Computed values

cubic CdTe, Cu at an interstitial site (Cu<sub>i</sub>) by DD-RSH-CAM → shortest Cu–Te separation, defect charge +1 2.65 angstrom